- CdBr2, Au_Cd center in a sheet, on 1 of 12 sublattice sites: r2SCAN meta-GGA ionisation energy 6.57 eV
- body-centered cubic Nb: optB86b-vdW D(E) averaged from about 0.2 eV below to about 0.2 eV above E_F 1.560 states/eV per atom, average v_F 5.480 10⁵ m/s
- fluorite-type AuIn2, Si_In center, on 1 of 16 sublattice sites: r2SCAN meta-GGA substitutional energy 1.16 eV
- NiAuSn2(10-10) surface in #164, 10.9 Å thick film: DFT (PBE) average nearest-neighbour interatomic distance 2.630 angstrom, slab thickness d between the centres of the outermost atoms 9.440 angstrom, separation of the closest pair of atoms 2.589 angstrom
- SnPbSi6(11-20) surface in #160, 8.2 Å thick film: MACE-MPA-0 (machine-learned potential) surface energy 0.64 J m-2
- ScBAs2 in #8, neutral O_i center, cell size N_atoms = 36: r2SCAN meta-GGA D(E) averaged from about 0.4 eV below to about 0.4 eV above E_F 0.209 states/eV per atom
- InP in #119, neutral V_P center, biaxially strained by +2% in the (001) plane, supercell of 32 atoms, indium-rich: DFT (PBEsol) (remark: doubtful) ΔE_f 2.20 eV
- θ-Al2O3 in #12, neutral O_i center, cell size N_atoms = 30: HSE06@PBE calculated largest E_g near the Fermi energy 5.832 eV, calculated gap between the highest occupied and lowest unoccupied levels 5.832 eV; vs experimental value: undoped Al2O3 (θ, C2/m): band gap 7.4 eV